{"compound": "α-cristobalite SiO₂(101) with 4.9 Q3 silanols (single Si-OH) per nm²", "system": "reaction O-H* + Mo(NtBu)2(NMe2)2 → O-Mo(NtBu)(NHtBu)(NMe2)2* (addition across a double bond), 1.63 nm² supercell", "method": "r²SCAN+rVV10", "formed H-N bond length in the final state (FS) [Å]": 1.02, "formed Mo-O bond length in the final state (FS) [Å]": 2.08}